{"formula": "Mg3SiPN5", "sg": "P212121", "xc": "r²SCAN+rVV10", "calculated density [g/cm3]": 3.12, "decomposition energy (negative if stable) [meV atom⁻¹]": 22, "cohesive energy Ec [eV/atom]": 5.03}